Computed values

* monoclinic Al2GaSc2Sb5 (Cm): LAK calculated energy band gap 1.1 eV
* tetragonal MoTiHf2N4 (P4mm): DFT-PBE near-Fermi-level density of states (DOS, window half-width ≈ 0.2 eV) 0.493 states/eV per atom